Calculated properties

Sr2Sn2V4WMoO22 (P1, No. 1) by r²SCAN -> V/N 15 Å³ per atom
Sc3NbN4 (Pm-3m, No. 221) by r²SCAN -> shear modulus 184 GPa, Young's modulus of elasticity 441 GPa